## Zr (0001)/SnS₂ monolayer contact
r2SCAN+rVV10 results
remark: the sheet didn't stay whole
unrelaxed W_sep: 8.206 J/m²
interface distance d: 1.681 Å
WF of the contact: 4.370 eV
ΔE_vac on adding the sheet: 1.833 eV